| Formula | System | Functional | Remark | Result |
|---|---|---|---|---|
| bare Cu(100) | Cl atom (bonded to 4 Cu of the surface) of reacted MoO2Cl2 (split into ClMoO2 (on Cu) and Cl (on Cu)), coverage 0.99 per nm² | r2SCAN on r2SCAN+rVV10 geometries | other products may be lower | ground-state Bader charge of Cl -0.55 e; final-state Bader charge of Cl, including the core-hole charge -0.04 e; adsorbate's uptake of Bader electrons in response to core ionisation (overstates the charge transfer) 0.57 |
| hydroxylated monoclinic ZrO2(-111), with 4.5 bridging OH per nm² | S atom (in CH3S; bonded to C, and to Zr of the surface; accepting an H bond from O) of reacted MeSH (split into CH3S (on Zr) and H (on O)), coverage 0.75 per nm² | HSE06 ΔSCF on r2SCAN+rVV10 geometries | not checked against measurements; other products may be lower | core-level S 2p3/2 binding-energy shift (relative to S bonded to H and C in gaseous MeSH) -3.46 eV |
| Al + Ge system (two neutral atoms in free space) | state: lowest found, ratio: interaction energy / unscreened nuclear repulsion energy | scalar-relativistic r2SCAN | not checked against measurements | interatomic screening function at 0.2 Å separation 0.266; interatomic screening function at 0.25 Å separation 0.208; interatomic screening function at 0.3 Å separation 0.164; interatomic screening function at 0.35 Å separation 0.129; interatomic screening function at 0.4 Å separation 0.103; interatomic screening function at 0.45 Å separation 0.0835 |
| a-HfO2 slab with 6.7 surface OH per nm² | trimethoxy(propyl)silane adsorbed, surface cell area 1.19 nm², p = 10 Pa | transition-state theory on r2SCAN+rVV10 | not checked against measurements; one patch of a glass that a learned potential made | log10 of the fractional coverage of physisorbed or chemisorbed intact molecules in equilibrium with the gas at 250 °C, not counting reactions -2.7 |